Crystal	Case	Method	Remark	Electron barrier Φ<sub>e</sub> at the interface with negative bound polarization charge [eV]	Conduction-band offset from the electrode Fermi level (P toward the interface) [eV]	Depth of the valence-band maximum below the electrode Fermi level (P away from the interface) [eV]	E<sub>F</sub> − E<sub>V</sub> at the interface that the polarisation points towards [eV]
TiN/o-Hf<sub>0.5</sub>Zr<sub>0.5</sub>O<sub>2</sub>/TiN stack in short circuit ((001)-oriented Pca2_1 film, Ti-terminated (111) electrodes)	8 cation planes, ordered alloy model, TiN in the rock-salt structure strained to fit the film, abrupt interfaces with a single polar domain, P counted from cubic fluorite, top-interface first electrode plane with its metal swapped for W, polarized away from the top interface	HSE06 band edges on the r2SCAN+rVV10 line-up	this method missed its lab check; the film became distorted at an interface	1.75	0.81	3.98	4.91